According to PET-OMat-S (machine-learned potential), Rb6H4IBr (C2/m) has a shear modulus (Hill average) of 6.59 GPa, a Young's modulus (Hill average) of 16.20 GPa, a Poisson's ratio (Hill average) of 0.230, a longitudinal speed of sound in a polycrystal of 2.543 km/s, a transverse speed of sound in a polycrystal of 1.506 km/s and an elastic Debye temperature of 152.6 K.
At the SevenNet-l3i5 (machine-learned potential) level, Mg2HgN2 (C2/m) shows a shear modulus (Hill average) of 28.71 GPa, a Young's modulus (Hill average) of 76.65 GPa, a Poisson's ratio (Hill average) of 0.335, a longitudinal speed of sound in a polycrystal of 4.395 km/s, a transverse speed of sound in a polycrystal of 2.190 km/s and an elastic Debye temperature of 294.2 K.